With GGA-PBEsol, we obtain for Ca2Pt3In (R-3m) a density of 11.06 g/cm³, an energy above competing phases of 21 meV/atom and a states at Fermi level of 0.43 per eV per atom.
With r2SCAN meta-GGA, we obtain for Sc2HfB6 (P6/mmm) an energy of formation of -0.98 eV/atom.
Calculations on Ca11Si6C6 (P21/c) with HSE06 hybrid DFT yield a calculated band gap of 0.00 eV.
Calculations on YMg5Rh (Cmcm) with GGA-PBEsol yield an energy of formation of -0.27 eV/atom.
With r2SCAN meta-GGA, we obtain for KSrNi2H6 (Fm-3m) an energy of formation of -0.31 eV/atom.
With r2SCAN meta-GGA, we obtain for WAlSi (P3112) a density of 9.33 g/cm³, an energy above competing phases of -1 meV/atom and a states at Fermi level of 0.49 per eV per atom.
With GGA-PBEsol, we obtain for Li2Y2MgHfZr3N8 (P3m1) a phonon-limited resistivity at 300 K along the best direction of 20.39 μΩ cm, a ratio of the highest to the lowest resistivity by direction of 277.54, a phonon-limited resistivity at 77 K by Ziman's formula of 1.76 μΩ cm, a rise of the phonon-limited resistivity with temperature at 300 K of 0.473 % per K, a Drude lifetime of the electrons at 300 K of 12.2 fs and a plasma energy in PBEsol of 3.63 eV.
With r2SCAN+rVV10, we obtain for a (100)-oriented LuS2 surface (P21/c) a surface energy of 0.80 J/m2.